Calculated properties

- KLi4NbO5 (space group P-1): r2SCAN with HSE06 band edges p-type pinning energy E_pin(p) − E_VBM 0.94 eV, n-type Fermi-level limit below the conduction band edge 1.16 eV
- monoclinic Ag2ZnIn2S5 (space group Cm): r2SCAN with HSE06 band edges p-type pinning energy E_pin(p) − E_VBM 0.13 eV, n-type Fermi-level limit below the conduction band edge 0.13 eV
- tetragonal BaAg2O2 (space group I41/amd): r2SCAN with HSE06 band edges p-type pinning energy E_pin(p) − E_VBM 0.21 eV, n-type Fermi-level limit below the conduction band edge 1.45 eV
- MgZnTe2 (space group P-4m2): r2SCAN+rVV10 with HSE06 band edges p-type pinning energy E_pin(p) − E_VBM -0.06 eV, n-type Fermi-level limit below the conduction band edge 0.25 eV
- AgZn2AlSe4 (space group I-42m): r2SCAN with HSE06 band edges p-type pinning energy E_pin(p) − E_VBM 0.46 eV, n-type Fermi-level limit below the conduction band edge 0.65 eV
- tetragonal AgIn3P2Se2 (space group P-4m2): r2SCAN+rVV10 with HSE06 band edges p-type pinning energy E_pin(p) − E_VBM 0.45 eV, n-type Fermi-level limit below the conduction band edge -0.07 eV
- tetragonal ordered In0.5Al0.5P (space group I-42d): r2SCAN with HSE06 band edges p-type pinning energy E_pin(p) − E_VBM -0.12 eV, n-type Fermi-level limit below the conduction band edge -0.38 eV
- Mg3WN4 (space group Pmn21): r2SCAN with HSE06 band edges (remark: only lower bounds) p-type pinning energy E_pin(p) − E_VBM 0.74 eV, n-type Fermi-level limit below the conduction band edge 0.14 eV
- antiperovskite Ca3SnO: r2SCAN with HSE06 band edges p-type pinning energy E_pin(p) − E_VBM -1.34 eV, n-type Fermi-level limit below the conduction band edge -0.60 eV
- moskvinite-(Y) (KNa2YSi6O15): r2SCAN with HSE06 band edges (remark: only lower bounds) p-type pinning energy E_pin(p) − E_VBM 1.74 eV, n-type Fermi-level limit below the conduction band edge 0.61 eV
- cubic ordered In0.25Al0.75Sb (space group P-43m): r2SCAN+rVV10 with HSE06 band edges p-type pinning energy E_pin(p) − E_VBM -0.49 eV, n-type Fermi-level limit below the conduction band edge -0.10 eV
- coesite (SiO2): r2SCAN with HSE06 band edges (remark: only lower bounds) p-type pinning energy E_pin(p) − E_VBM 0.93 eV
- tetragonal RuIn3 (space group P42/mnm): r2SCAN with HSE06 band edges p-type pinning energy E_pin(p) − E_VBM -0.58 eV, n-type Fermi-level limit below the conduction band edge -0.56 eV
- Ba(BF4)2 (space group C2/m): r2SCAN with HSE06 band edges (remark: only lower bounds) p-type pinning energy E_pin(p) − E_VBM 1.02 eV, n-type Fermi-level limit below the conduction band edge 2.57 eV
- monoclinic HfS3 (space group P21/m): r2SCAN+rVV10 with HSE06 band edges p-type pinning energy E_pin(p) − E_VBM -0.38 eV, n-type Fermi-level limit below the conduction band edge -0.57 eV